DFT results

## CH5B9Br5Cs [P4/nmm]
r²SCAN+rVV10 and r²SCAN results
position of the strongest infrared absorption band: 996 cm⁻¹
I_IR of the strongest band: 433 km/mol
total integrated IR intensity: 1856 km/mol
highest longitudinal-optic (LO) polar mode frequency: 3254 cm⁻¹

## Na3WO4Cl [P4/nmm]
r2SCAN results
position of the strongest infrared absorption band: 841 cm⁻¹
I_IR of the strongest band: 1253 km/mol
total integrated IR intensity: 2765 km/mol
highest longitudinal-optic (LO) polar mode frequency: 911 cm⁻¹

## zircon-type yttrium arsenate
r2SCAN results
position of the strongest infrared absorption band: 790 cm⁻¹
I_IR of the strongest band: 1641 km/mol
total integrated IR intensity: 4112 km/mol
highest longitudinal-optic (LO) polar mode frequency: 936 cm⁻¹

## SrNbVO6 [P3]
r2SCAN results
position of the strongest infrared absorption band: 618 cm⁻¹
I_IR of the strongest band: 5019 km/mol
total integrated IR intensity: 10494 km/mol
highest longitudinal-optic (LO) polar mode frequency: 838 cm⁻¹

## Ba2Mg2P3 [C2/m]
r²SCAN+rVV10 and r²SCAN results
position of the strongest infrared absorption band: 291 cm⁻¹
I_IR of the strongest band: 495 km/mol
total integrated IR intensity: 3513 km/mol
highest longitudinal-optic (LO) polar mode frequency: 371 cm⁻¹

## nadorite (PbSbO2Cl)
r2SCAN results
position of the strongest infrared absorption band: 323 cm⁻¹
I_IR of the strongest band: 1096 km/mol
total integrated IR intensity: 3575 km/mol
highest longitudinal-optic (LO) polar mode frequency: 603 cm⁻¹

## La2CuRuO6 [C2/m]
PBEsol+U results
position of the strongest infrared absorption band: 363 cm⁻¹
I_IR of the strongest band: 1626 km/mol
total integrated IR intensity: 9445 km/mol
highest longitudinal-optic (LO) polar mode frequency: 662 cm⁻¹

## In3PO4 [P6_3]
r2SCAN results
position of the strongest infrared absorption band: 973 cm⁻¹
I_IR of the strongest band: 2348 km/mol
total integrated IR intensity: 7259 km/mol
highest longitudinal-optic (LO) polar mode frequency: 1011 cm⁻¹